Simulation summary

Si3Tc4V in I4/mcm by r2SCAN meta-GGA => enthalpy of formation -0.51 eV atom⁻¹
AgLaO6Ti2 in R3 by r²SCANh => optical permittivity ε_opt 5.80, lowest Γ-point optical vibrational wavenumber 43 cm^-1, highest Γ-point phonon frequency including LO–TO splitting 836 cm^-1
BeO2Zn in I-42d, temperature: 300, grain: 20 by Boltzmann equation in r²SCAN => Tr(κL)/3 at 300 K from DFT (r2SCAN) and the Boltzmann transport equation 26.63 W/m-K, minimum principal component of κph(300 K) from the BTE at the r²SCAN level 23.50 W/m-K, max/min LTC anisotropy at 300 K (DFT-r2SCAN + BTE) 1.20, mean phonon Γ/ω at 300 K (r2SCAN BTE) 0.89 %, fraction of the phonon thermal conductivity carried by interband tunneling at 300 K (r2SCAN BTE) 1.14 %, direction-averaged κL (r2SCAN, 300 K, 20 nm grains) 5.8 W/m-K
Mg2O3V in C2/m by r²SCAN+U => enthalpy of formation -2.74 eV atom⁻¹
FHO in P212121 by BSE on r²SCAN => linear dichroism at the F 1s absorption edge 14.17 Mb, Bethe-Salpeter exciton binding energy Eb of the first F 1s absorption peak 7.7 eV
As2Ba2CaF4Zn2 in I4/mmm by HSE06 hybrid DFT => calculated energy gap 1.29 eV
MnNaSe2 in R-3m by r2SCAN meta-GGA => shear modulus 24 GPa, Young's modulus (Y) 61 GPa
Ba3O10Ru2 in P-1 by HSE06 hybrid DFT => calculated minimum vertical gap between the valence and conduction bands 1.70 eV
F4O2Rb2W in Cm by r2SCAN meta-GGA => shear modulus 15 GPa, Young's modulus (Y) 38 GPa
BiSb (bismuth antimonide) in P4/mmm by r²SCAN+rVV10 => net spin moment 0.00 Bohr magnetons per atom
(110) HfO6Po2 surface in Immm by r2SCAN meta-GGA (remark: perhaps lowered by a distortion) => surface energy 0.70 J m-2
Ca2NiO6Pd in C2/m by r2SCAN meta-GGA => bulk modulus 168 GPa